Computed values

Within DFT (LDA), orthorhombic Ca$_{2}$MgBiAs (space group Cmc2$_{1}$) is found to have a calculated VBM–CBM gap of 0.36 eV.
hexagonal HfVCS (space group P-6m2) was studied in DFT-PBEsol, where its ΔE$_{f}$ equals -1.10 eV/atom.